DFT results

intermetallic LaHfAu2Ga2 (Amm2), neutral point defect V_Ga, 24-atom cell, from the pure elements by DFT-HSE06 (remark: doubtful: it includes the strain energy of another functional's geometry) -> defect formation energy 2.24 eV
yttrium indium titanium sulfide Y3In3TiS8 (R-3m), neutral point defect H_i, 30-atom cell, from the pure elements by DFT-HSE06 (remark: doubtful: it includes the strain energy of another functional's geometry) -> defect formation energy 1.53 eV
intermetallic La3IrAu (Cmcm), neutral point defect Ir_La (4-fold site), 30-atom cell, from the pure elements by r²SCAN+SOC (remark: doubtful: it includes the strain energy of another functional's geometry) -> defect formation energy 2.60 eV
thallium mercury selenide Tl2Hg3Se4 (C2/c), neutral point defect V_Tl, 36-atom cell, from the pure elements by DFT-PBEsol -> defect formation energy 1.42 eV